DFT results

r²SCAN gives Li7B2 (P-3m1) a net magnetization of 0.00 μ_B/atom.
r²SCAN predicts that tetragonal perovskite O3RbTa has a net magnetization of 0.00 μ_B/atom.
HSE gives RaPdH3 (I4/mmm) a net magnetization of 0.00 μ_B/atom.
r²SCAN predicts that ordered Hg0.5Cd0.5V2O6 (P-1) has a net magnetization of 0.00 μ_B/atom.
r²SCAN gives Lu2PdRu (Fm-3m) a net magnetization of 0.00 μ_B/atom.
r²SCAN gives NaLiSO4 (P212121) a net magnetization of 0.00 μ_B/atom.
r²SCAN predicts that AuBe3Sc3Si2 (Cmcm) has a net magnetization of 0.00 μ_B/atom.
r²SCAN gives ScTe2Y (R-3m) a net magnetization of 0.00 μ_B/atom.
r2SCAN+rVV10 predicts that O6SbSr2Y (Fm-3m) has a net magnetization of 0.00 μ_B/atom.
r2SCAN+rVV10 predicts that SrCu (P63/mmc) has a net magnetization of 0.00 μ_B/atom.
r2SCAN+rVV10 gives BaBrI3 (Cm) a net magnetization of 0.00 μ_B/atom.
r²SCAN predicts that CaIn6Mg (P4/mmm) has a net magnetization of 0.00 μ_B/atom.